[HISS] interfacial Ge dangling bond (Si₂Ge back-bonds) at SiO2 on unstrained Si0.5Ge0.5(001), 0.5 Å into the Si0.5Ge0.5 from interface 2, total charge 0, reaction: Ge• + H2 → Ge-H + H (remark: one path at one site in one model; the released atom ends up bonded, not free; the same calculation in HSE06 missed its lab check): reverse barrier = 1.25 eV
[RPBE//rev-vdW-DF2] the reaction Al(CH3CH(CH2)CH3)(Me-amd)* → Al(Me-amd)* + CH3CH(CH2)CH3* on Al-terminated RuAl(100), Me-amd: N,N'-dimethylacetamidinate (remark: this method puts whole depositions too far uphill): reaction energy with each species adsorbed separately = 0.39 eV
[r2SCAN] baddeleyite-type HfO2, F_O–Vac_O pair, first O site 4-coordinate by Hf, mean 2.20 Å, second O site 3-coordinate by Hf, mean 2.08 Å, spin-only moments 0 μB (charge +1) and 1 μB (charge 0) (remark: the host also self-traps holes; such values missed their lab check): PL band width W(0 K) for hole capture by the 0 state = 0.46 eV
[ωB97M-V//r²SCAN+rVV10 with a CCSD(T) cluster correction] dried amorphous SiO2, with strained, exposed Si and 1.4 free OH per nm², reaction O-H* + SiMe3(NMe2) → O-SiMe3* + HNMe2 (first ligand exchange), 1.45 nm² simulation cell (remark: not checked against measurements; one patch of a glass that a learned potential made): reaction energy with both reactants and products at infinite separation = -1.07 eV, ΔE_rxn from the separated reactants to the adsorbed products, prior to desorption = -1.59 eV, desorption energy of the volatile product = 0.52 eV
[r2SCAN] amorphous InGaZnO4 with a low mass density of 5.53 g cm⁻³, O atom (bonded to 1 In and 2 Ga; 2.97 Å from the defect) at an O vacancy (charge +2; the missing O was bonded to 1 In and 2 Ga; nearest metals In at 2.3 Å, Ga at 2.5 Å, Zn at 2.9 Å, Ga at 3.1 Å and Ga at 3.5 Å) (remark: not checked against measurements; a learned potential made the glass; without the cell's charged background, about 0.2 eV higher per unit of positive charge; with the core hole its sign may differ): initial-state O 1s core-level binding energy shift relative to the O average in the defect-free film = 0.13 eV, initial-state chemical shift of the O 1s XPS binding energy from the same atom's defect-free value = 0.06 eV
[PBEsol on r²SCAN+rVV10 geometries] free-standing fluorite (Fm-3m) CeO2(110) slab with 8 cation layers, surface loading of 1 H2O for every 42 Å² of each face (remark: not checked against measurements): energy relative to the bulk cubic (fluorite, Fm-3m) phase and free H2O at 0 K = 256.5 meV per cation
[r²SCAN ΔSCF on HSE06 geometries] amorphous Al2O3/amorphous SiO2 heterostructure, Si atom (bonded to 3 O at 1.64 to 1.73 Å and 1 Al at 2.43 Å; 3.1 Å from the defect's centre; 0.4 Å into the amorphous Al2O3 from the interface) at an O vacancy with added H (charge -1; 1.2 Å into the amorphous Al2O3 from the interface) in a stack (remark: atoms' shifts narrowly missed their lab check; one small model of the interface; atoms move off their sites; the frozen core made Si's shifts 12% too large in test molecules): Si 2p CLS vs. the same atom with the defect absent = -1.82 eV
[HSE06 on r²SCAN geometries] amorphous mixed oxide of indium, gallium and zinc in the atomic proportions 1:1:2, Zn atom (bonded to 4 O at 1.84 to 2.05 Å), melt-quench model no. 6, without defects (remark: such values missed their lab check; a learned potential made the glass): ⁶⁷Zn quadrupole coupling constant (C_Q) = 26.8 MHz
[r²SCAN on r²SCAN+rVV10 geometries] hydrogenated amorphous silicon, with 10% H (modelled as H12Si108), reaction Si-Si + NH3 → Si-NH2 + H-Si of one molecule with one Si-Si bond, at one 2.48 Å bond picked for a low transition state, with the attacked Si bonded to 1 H and 3 Si, and the leaving Si to 4 Si at angles of 101°, 118° and 126° to the bond (remark: not checked against measurements; a learned potential made the glass; other bonds change too; some cells of the glass have a lower form): initial-state energy (molecule next to the bond) referenced to the free gas and the bare glass = -0.90 eV
[r²SCAN ΔSCF on r²SCAN+rVV10 geometries] NiAl(110) (clean surface), C atom (in C4F4; bonded to 2 F and C) of reacted hexafluorobutadiene (split into 2 × F (on Al) and C4F4 (on Al and Ni)), surface coverage 1.08 nm⁻² (remark: not checked against measurements; other products may be lower): C 1s core-level shift relative to C bonded to 2 F and one C in gas-phase C4F6 after adding the work function of the adsorbate-free surface = -3.28 eV, initial-state contribution to the C 1s core-level shift relative to C bonded to 2 F and C in gas-phase C4F6 (work function of the adsorbate-free surface added) = 0.20 eV, final-state term of the C 1s CLS (ref. C bound to 2 F and C in C4F6 gas, adsorbate-free surface WF added) = -3.48 eV
[PBEsol + Boltzmann transport with a constant relaxation time] CsCl-type LaTl [Pm-3m], r2SCAN structure (remark: the same calculation in r2SCAN missed its lab check on Hall coefficients for a constant mean free path; the mean Hall coefficient's sign depends on the scattering that is assumed): weak-field ordinary Hall coefficient at 295 K = -12.2 ×10⁻¹⁰ m³/C
[r²SCAN+rVV10] 6-atom Ta cluster on bare θ-TaN(0001), ending in Ta, lowest-energy structure found, unreacted with the surface (remark: this method missed its lab check; a larger cell may hold a lower, longer shape; the program warned about an electronic state; the slab's magnetism may be an artefact): cluster binding energy per atom vs. separated adatoms on the surface (positive = bound) = 0.66 eV, E_(N−1) + E_1 − E_N (adsorbed clusters and isolated adatom) = 1.02 eV, energy per atom relative to the bulk metal = 0.60 eV, cohesive energy per atom of the adsorbed cluster, including its bonding to the surface, vs. free atoms (positive = bound) = 7.70 eV, splitting energy into 4-atom + 2-atom adsorbed clusters = 1.13 eV, splitting energy into 3-atom + 3-atom adsorbed clusters = 1.32 eV
[r²SCAN+SOC + Boltzmann transport with a constant mean free path] Li4La3Ge4 [Immm], crystal structure from r²SCAN, cell edges a, b, c in order of increasing length (remark: the same calculation in r2SCAN missed its lab check; so anisotropic that a polycrystal's value can lie far from the mean): ordinary R_H (B ∥ a, B → 0, 295 K) = -5.88 ×10⁻¹⁰ m³/C, ordinary Hall effect (OHE) coefficient in a weak b-axis magnetic field at 295 K (negative for electrons) = 14.1 ×10⁻¹⁰ m³/C, weak-field ordinary Hall constant at 295 K for a c-axis field (positive if hole-like) = 15.3 ×10⁻¹⁰ m³/C, ordinary R_H at 295 K (low-field limit, directional average, negative if electron-like) = 7.86 ×10⁻¹⁰ m³/C
[r²SCAN-D4//ωB97X-D3(BJ)] homogeneous gas-phase conversion of Ir(acac)(CO)2 and SiH2Cl2 into IrH(CO)2 and SiHCl2OC(CH3)(CHC(CH3)(O)) by exchange of ligands, acac: acetylacetonate (remark: not checked against measurements; the saddle lies below the separated products): singlet TS enthalpy relative to isolated reactants (T = 298 K) = 89.3 kJ mol⁻¹
[B3LYP-D4/C-PCM] first reaction intermediate formed when H2SO4 breaks the Zr-O bond of Zr(OH)3-OZr(OH)3 (a model cluster for ZrO2) in water, 3 further explicit waters, etchant at 1 mol/L, its parts already together, a path on which the metal first binds the new group; at this point: with the bond whole and a new group other than water on the metal: internuclear distance of the scissile Zr–O bond to the leaving group = 2.153 angstrom
[ωB97M-V//ωB97X-D3(BJ)] gas-phase abstraction from PtF6 by atomic hydrogen to form PtF5 and HF (remark: this method missed its lab check on transition metals' reaction enthalpies; strong spin-orbit coupling is left out): enthalpy of reaction at 298 K = -391.6 kJ mol⁻¹, Gibbs free energy of reaction at 100 °C and 1 bar = -414.0 kJ mol⁻¹, Gibbs free energy of reaction at 200 °C and 1 bar = -419.5 kJ mol⁻¹, Gibbs free energy of reaction at 300 °C and 1 bar = -424.7 kJ mol⁻¹, Gibbs free energy of reaction at 400 °C and 1 bar = -429.7 kJ mol⁻¹
[B2GP-PLYP-D3(BJ)//ωB97X-D3(BJ)] gas-phase dissociation AlCl2(SMe) → AlCl2 + SMe (remark: not checked against measurements): D_0 = 3.74 eV
[transition-state theory on r²SCAN+rVV10] clean W(110), reaction Hf(NEtMe)4 → C12H31HfN4* + H* (by C-H scission; Hf(NEtMe)4 = tetrakis(ethylmethylamido)hafnium) at a full inhibitor layer of (dimethylamino)trimethylsilane (bound by SiMe3(NMe2) → SiC5H14N* + ½ H2; 2.0 per nm²), less one molecule per cell,, cell footprint 1.48 nm², gas pressure set to 10 Pa (remark: not checked against measurements; with estimated vibrations): Arrhenius E_a of the reaction from the adsorbed state at 250 °C = 0.43 eV, log10 of the attempt frequency for reaction from the adsorbed state in s⁻¹ at 250 °C = 13.1, log10 of the rate constant from the adsorbed state in s⁻¹ at 250 °C = 8.9, base-10 logarithm of the reverse rate coefficient in s⁻¹ at 250 °C = -3.4, log10 γ (γ = reaction probability per collision) at 250 °C = 0.0
[r2SCAN] Mn substituting for Al at the (211) twin boundary in θ-CuAl2, most open Al substitutional site, solute coverage 1/0.74 nm⁻² (remark: not checked against measurements): E_seg relative to a substitutional site in bulk CuAl2 (negative if bound) = -0.13 eV
[ωB97M-V//ωB97X-D3(BJ)] gaseous La, name: lanthanum atom (remark: not checked against measurements; an atom's spin-orbit lowering may be too small): adiabatic electron affinity EA_ad = 0.22 eV
[LAK on r²SCAN geometries] amorphous mixed oxide of indium, gallium and zinc in the atomic proportions 5:1:6, H atom (neighbours In at 1.87 Å (which has 5 O), In at 1.90 Å (5 O); nearest O at 2.52 and 2.54 Å) at interstitial H (charge -1; as H on metal; nearest metals In at 1.9 Å, In at 1.9 Å, In at 2.8 Å, Zn at 3.0 Å and Zn at 3.2 Å) (remark: such values missed their lab check, which had only other elements; a learned potential made the glass; usually not the lowest form at this charge): quadrupolar coupling C_Q(²H) = 0.077 MHz, η_Q = 0.03
[transition-state theory on rev-vdW-DF2//r²SCAN+rVV10] clean Ru(0001), tetrakis(ethylmethylamido)hafnium adsorbed on a full inhibitor layer of pyridine (bound by pyridine → pyridine*; 2.5 per nm²), less one molecule per cell,, cell footprint 1.57 nm², gas pressure set to 10 Pa (remark: not checked against measurements; with estimated vibrations): log10(θ) at adsorption-desorption equilibrium for the intact molecule, 250 °C, reactions ignored = -6.9
[PBEsol on r²SCAN geometries] TiN(001)/monoclinic HfO2(010)/TiN(001) capacitor with excess oxygen (3.7 atoms/nm²), O vacancy (2.0 Å into the monoclinic HfO2(010) from the electrode's outer plane; nearest its centre are Hf at 2.3 Å, Ti at 2.3 Å and Hf at 2.4 Å) in a stack (remark: atoms' shifts narrowly missed their lab check; one small model of the interface; a lower structure may be missing): defect-induced N 1s core-level binding energy shift (initial-state approximation, single atom at 3.2 Å from the defect centre, higher-valued of 2 groups there) = 0.05 eV, defect-induced initial-state Ti 2p CLS of a single atom at 3.2 Å from the centre of the defect = 0.05 eV, defect-induced initial-state O 1s CLS of a single atom at 3.5 Å from the centre of the defect = 0.13 eV
[CCSD(T)//ωB97X-D3(BJ)] loss of OH from SiF2(OH) to give SiF2 in the gas phase (remark: not checked against measurements): D_0 = 3.40 eV